1. CoNi$_3$O$_6$ (R3): SevenNet-l3i5 (machine-learned potential) V/N 9.3 Å^3/atom
2. MgSnPbBr$_6$ (P312): PBEsol electron effective mass 0.34 m_0
3. InGa$_3$Al$_2$N$_6$ (P3m1), substitutional Mn on the Al site (site 2 of 2), substituted fraction x = 1/6: PBEsol net magnetic moment of the simulation cell (spin only) 3.999 μ_B, max. atomic spin moment m$_s$ 3.453 μ_B
4. Cs (P63/mmc), (0001) surface, 4.4 Å film: PBE work function φ 2.23 eV; vs measured: Cs (Im-3m): work function 1.9 eV (approximate value)
5. ZrHfO4 (I-4m2), (100) surface, 6.0 Å film: PBEsol (remark: doubtful: it includes the strain energy of another functional's geometry) surface energy per unit area 1.04 J/m2
6. WMoS4 (C2/m), sheet, 2 layers: PBE0@PBE valence band maximum below the vacuum level 5.94 eV
7. ordered RbCl$_{0.5}$Br$_{0.5}$ (P4/mmm), (110) slab, 8.7 Å slab: PBE0@PBE valence band maximum below the vacuum level 6.68 eV
8. Ti$_2$NbMoAl$_{12}$ (Pmmm), neutral Al vacancy defect (site 3 of 6), 32 atoms per supercell: PBEsol mean outward displacement of first-shell atoms from the defect site -0.055 Å, maximum host-atom displacement 0.167 Å
9. CsZr$_2$As$_2$ (I4/mmm), (100) slab, 4.5 Å slab: PBEsol surface energy per unit area 0.98 J/m2
10. Ga$_3$BAs$_4$ (P$\bar{4}$3m), neutral antisite As on the B sublattice, vs. pure elements, 32 atoms/cell: PBE defect formation enthalpy ΔH$_f$ 0.41 eV
11. PbSe (Cmcm): PET-OMAD-S (machine-learned potential) (remark: doubtful: it includes the strain energy of another functional's geometry) E$_f$ -0.48 eV/atom; vs measured: PbSe (clausthalite, Fm-3m): formation enthalpy -100 kJ/mol (298.15 K)
12. PdSeS (P2$_1$3): PBEsol (remark: doubtful: it includes the strain energy of another functional's geometry) excess enthalpy over a mechanical mixture of Pa$\bar{3}$ PdSe$_2$ and Pa$\bar{3}$ PdS$_2$ 17.41 meV per atom